DFT results

r2SCAN+rVV10 run on CaIn2Bi5 [I4/mmm, no. 139] finished: electric field gradient Vzz at Ca = -0.37 ×10²¹ V/m², asymmetry parameter η of the Ca EFG tensor = 0.00, Ca quadrupolar coupling magnitude = 0.363 MHz, highest nuclear quadrupole resonance frequency of calcium = 0.078 MHz, electric field gradient Vzz at In = 2.06 ×10²¹ V/m², asymmetry parameter η of the In EFG tensor = 0.76
r2SCAN+U run on Cs2Cu3SnF12 [R-3m, no. 166] finished: electric field gradient Vzz at Cs = -0.32 ×10²¹ V/m², asymmetry parameter η of the Cs EFG tensor = 0.47, Cs quadrupolar coupling magnitude = 0.026 MHz, highest nuclear quadrupole resonance frequency of cesium = 0.006 MHz, electric field gradient Vzz at Cu = -22.0 ×10²¹ V/m², asymmetry parameter η of the Cu EFG tensor = 0.04
r²SCAN run on Ce2CdO2Se2 [P4_2/nmc, no. 137] finished: electric field gradient Vzz at Se = -14.2 ×10²¹ V/m², asymmetry parameter η of the Se EFG tensor = 0.36
r²SCAN run on Ti8InBi2 [C2/m, no. 12] finished: electric field gradient Vzz at In = 9.22 ×10²¹ V/m², asymmetry parameter η of the In EFG tensor = 0.08, In quadrupolar coupling magnitude = 172 MHz, highest nuclear quadrupole resonance frequency of indium = 28.7 MHz, electric field gradient Vzz at Bi = 10.2 ×10²¹ V/m², asymmetry parameter η of the Bi EFG tensor = 0.79
r²SCAN run on HfZr2FeCu2Al3 [Amm2, no. 38] finished: electric field gradient Vzz at Hf = -13.2 ×10²¹ V/m², asymmetry parameter η of the Hf EFG tensor = 0.30, Hf quadrupolar coupling magnitude = 1076 MHz, highest nuclear quadrupole resonance frequency of hafnium = 229 MHz, electric field gradient Vzz at Zr = -4.91 ×10²¹ V/m², asymmetry parameter η of the Zr EFG tensor = 0.05
r²SCAN run on VWMnCo9 [R3m, no. 160] finished: electric field gradient Vzz at Mn = -0.56 ×10²¹ V/m², asymmetry parameter η of the Mn EFG tensor = 0.00, Mn quadrupolar coupling magnitude = 4.48 MHz, highest nuclear quadrupole resonance frequency of manganese = 1.34 MHz
r2SCAN+rVV10 run on BaSn2Sb2 [I4/mmm, no. 139] finished: electric field gradient Vzz at Ba = -7.66 ×10²¹ V/m², asymmetry parameter η of the Ba EFG tensor = 0.00, Ba quadrupolar coupling magnitude = 43.7 MHz, highest nuclear quadrupole resonance frequency of barium = 21.9 MHz, electric field gradient Vzz at Sn = -11.5 ×10²¹ V/m², asymmetry parameter η of the Sn EFG tensor = 0.00
r²SCAN run on Hf2Pd9In [P4/mmm, no. 123] finished: electric field gradient Vzz at In = 1.43 ×10²¹ V/m², asymmetry parameter η of the In EFG tensor = 0.00, In quadrupolar coupling magnitude = 26.7 MHz, highest nuclear quadrupole resonance frequency of indium = 4.45 MHz